Q: What does vdW-DF2 give for AgSO$_4$ [I-4, tetragonal]?
A: The average DOS within approximately ±0.4 eV of the Fermi level is 0.408 states/eV per atom.

Q: What does DFT (r2SCAN) give for neutral Ca on the Pd site (10-fold site) in Ca$_2$Pd$_6$As$_3$ [P31m, trigonal] (33-atom cell)?
A: The average DOS within approximately ±0.4 eV of the Fermi level is 0.344 states/eV per atom.

Q: What does HSEsol give for a Mn substitutional on Ta in TaNb$_2$MoC$_2$ [P3m1, trigonal] (1 in 4)?
A: The average DOS within approximately ±0.4 eV of the Fermi level is 0.294 states/eV per atom, the spin polarisation near the Fermi level is 11.49 %, the M$_{tot}$ per cell is 2.755 μ_B and the maximum spin magnetic moment on a single atom is 3.562 μ_B.

Task: estimate the DFT (LDA) result for a Fe substitutional on vanadium in A15 V$_3$Co (1 in 24) (remark: doubtful: the average over energy may be far from the value at the Fermi level itself, and can even change the other way).
Answer: average DOS within approximately ±0.4 eV of the Fermi level 1.166 states/eV per atom

Q: What does hybrid DFT (HSE06) give for a neutral Ta monovacancy in Ta$_2$W$_3$C$_5$ [Amm2, orthorhombic] (30-atom cell)?
A: The average DOS within approximately ±0.4 eV of the Fermi level is 0.334 states/eV per atom.

Task: estimate the r2SCAN+SOC result for η2-AlCu.
Answer: average DOS within approximately ±0.4 eV of the Fermi level 0.198 states/eV per atom

Q: What does DFT (LDA) give for Zr$_5$Co$_2$Ga [I4/mcm, tetragonal]?
A: The average DOS within approximately ±0.4 eV of the Fermi level is 1.184 states/eV per atom.

Q: What does DFT-PBEsol give for a neutral Rh-on-Pd antisite in RhPdCuAl [F-43m] (32-atom cell)?
A: The average DOS within approximately ±0.4 eV of the Fermi level is 0.498 states/eV per atom.

Q: What does LAK give for a Sn substitutional on In in RhPdIn$_2$ [P4/mmm, tetragonal] (1 in 16)?
A: The average DOS within approximately ±0.4 eV of the Fermi level is 0.417 states/eV per atom.

Q: What does HISS give for an Al substitutional on Ge in Ru$_4$Zn$_2$GaGe [P4/mmm, tetragonal] (1 in 4)?
A: The average DOS within approximately ±0.4 eV of the Fermi level is 0.754 states/eV per atom.

Q: What does DFT (LDA) give for a neutral Ga-on-N antisite in Zr4GaPN2 [P-6m2] (32-atom cell)?
A: The average DOS within approximately ±0.4 eV of the Fermi level is 0.301 states/eV per atom.

Task: estimate the DFT (LDA) result for PdCuSn [P4/nmm, tetragonal] (remark: doubtful).
Answer: average DOS within approximately ±0.4 eV of the Fermi level 0.463 states/eV per atom